{"formula": "MnO4Sb", "sg": "Cm", "xc": "r2SCAN+U", "closest Mn–O contact distance [Å]": 1.91, "closest Sb–O contact distance [Å]": 1.94}
{"formula": "Au4Ca2Ga3Sc", "sg": "P-4m2", "xc": "DFT-r2SCAN", "electric field gradient Vzz at Ca [×10²¹ V/m²]": 0.84, "calcium electric field gradient (EFG) asymmetry parameter": 0.86, "Ca quadrupolar coupling constant CQ (absolute value) [MHz]": 0.833, "highest pure quadrupole resonance frequency of calcium [MHz]": 0.164, "electric field gradient Vzz at Sc [×10²¹ V/m²]": 1.89, "scandium electric field gradient (EFG) asymmetry parameter": 0.00}
{"formula": "AgAuNi2O4", "sg": "P-6m2", "xc": "DFT-HSE06", "largest absolute integrated magnetization in any Ni atomic sphere [Bohr magnetons]": 1.32, "largest absolute integrated magnetization in any Au atomic sphere [Bohr magnetons]": 0.20, "largest absolute integrated magnetization in any O atomic sphere [Bohr magnetons]": 0.12}
{"formula": "TaFe4Ir", "sg": "F-43m", "xc": "DFT-r2SCAN", "remark": "metallic, and in good metals electrons carry most of the heat", "K/G": 2.22, "longitudinal sound velocity [km/s]": 5.10, "shear wave velocity [km/s]": 2.70, "mean acoustic wave velocity [km/s]": 3.02, "Debye temperature [K]": 384, "lower limit of lattice thermal conductivity [W/mK]": 1.1}
{"formula": "C10H7F2N3O", "sg": "P-1", "xc": "r2SCAN+rVV10 shifted to the HSE06 gap", "threshold energy for direct absorption of 1 per micrometer [eV]": 4.37, "theoretical absorption edge offset above Eg [eV]": 0.14, "threshold energy for direct absorption of 10 per micrometer [eV]": 4.45, "α at 589 nm (direct transitions only) [per μm]": 0.00, "ideal PCE at 0.5 μm absorber thickness (direct transitions only) [%]": 0.0}
{"formula": "AsNa3S4", "sg": "I-43m", "xc": "r2SCAN shifted to the HSE06 gap", "α at 589 nm (direct transitions only) [per μm]": 0.00, "ideal PCE at 0.5 μm absorber thickness (direct transitions only) [%]": 1.2}
{"formula": "Cr2Si6Ti", "sg": "C222", "xc": "DFT-r2SCAN", "V/N [A^3/atom]": 12.4}
{"formula": "BiPtO3", "sg": "P21/m", "xc": "DFT-r2SCAN", "average Bader charge of Bi [e]": 1.93, "average Bader charge of Pt [e]": 1.24, "average Bader charge of O [e]": -1.06}